| Compound | System | Theory | d(Sn–O) for the 5th nearest O atom [Å] | k$_{stretch}$(Sn–O) for the 5th nearest O [eV/Å²] | d(Sn–O) for the 6th nearest O atom [Å] | k$_{stretch}$(Sn–O) for the 6th nearest O [eV/Å²] | d(Sn–O) for the 7th nearest O atom [Å] | k$_{stretch}$(Sn–O) for the 7th nearest O [eV/Å²] |
|---|---|---|---|---|---|---|---|---|
| m-hafnium oxide | substitutional tin on the hafnium site (Sn$_\text{Hf}$), neutral | GGA-PBEsol | 2.15 | 3.5 | 2.19 | 1.5 | 2.32 | -0.7 |